r2SCAN gives SiPN3 (space group Cc) a heat of formation of -0.81 eV/atom.